Calculated properties

TlHClBr (Cm, monoclinic), (010) slab, 15.0 Å thick layer | optB88-vdW | IP 6.01 eV
RbCuH2 (Fd-3m, cubic) | r2SCAN | volume per atom 14.6 Å³/atom
Ag2CuTiS4 (I-42m, tetragonal), Sc_Ti, on 1 of 4 sublattice sites | PBEsol | substitutional energy 0.04 eV
Fe-langasite Ba3Fe3Si2TaO14 | DD-r2SCANH (remark: not the ground state) | calculated largest energy gap near the Fermi level 4.974 eV | calculated gap between the highest occupied and lowest unoccupied levels 4.974 eV | largest single-site spin moment (m_max) 4.065 μB